{"formula": "La3N2S", "sg": "P-3m1", "case": "(11-20) surface, 5.7 Å thick layer", "xc": "r2SCAN meta-GGA", "surface energy [J/m²]": 1.31}
{"formula": "Ba2CaAu", "sg": "R3m", "case": "(11-20) surface, 6.7 Å film", "xc": "DFT (PBEsol)", "surface energy [J/m²]": 0.48}
{"formula": "Ga2AlNP2", "sg": "I-4m2", "case": "(1 0 0) surface, 7.3 Å thick layer", "xc": "r²SCAN+D3(BJ)", "surface energy [J/m²]": 1.05}
{"formula": "Pt8Ag", "sg": "I4/mmm", "case": "(1 0 0) surface, 5.0 Å thick layer", "xc": "EAM (force field)", "surface energy [J/m²]": 2.32}
{"formula": "Ti5Ru6Al", "sg": "Immm", "case": "(0 0 1) surface, 6.4 Å thick layer", "xc": "r2SCAN meta-GGA", "surface energy [J/m²]": 2.95}
{"formula": "SrPd2Bi", "sg": "Pna21", "case": "(0 1 0) surface, 9.7 Å thick layer", "xc": "DFT (PBEsol)", "surface energy [J/m²]": 0.91}
{"formula": "BaRh2Sb", "sg": "R-3m", "case": "(10-10) surface, 6.5 Å thick layer", "xc": "MACE-MPA-0 (machine-learned potential)", "surface energy [J/m²]": 0.98}
{"formula": "HfCoAs", "sg": "Pnma", "case": "(0 0 1) surface, 10.7 Å thick layer", "xc": "DFT (PBEsol)", "surface energy [J/m²]": 2.52}
{"formula": "ordered Sr0.5Ca1.5Zn", "sg": "P4mm", "case": "(1 1 0) surface, 7.9 Å thick layer", "xc": "PET-MAD-S 1.6 (machine-learned potential)", "surface energy [J/m²]": 0.57}
{"formula": "LiFeAl2O6", "sg": "C2/m", "case": "(0 1 0) surface, 12.6 Å thick layer", "xc": "HSE06 hybrid DFT", "remark": "not the ground state", "surface energy [J/m²]": 1.42}
{"formula": "NbPd3Zn2", "sg": "P4/mmm", "case": "(1 1 0) surface, 6.0 Å thick layer", "xc": "r²SCAN+rVV10", "surface energy [J/m²]": 2.08}
{"formula": "Y3Ag3Si2Ge", "sg": "P-62m", "case": "(10-10) surface, 18.1 Å film", "xc": "MACE-MPA-0 (machine-learned potential)", "surface energy [J/m²]": 1.43}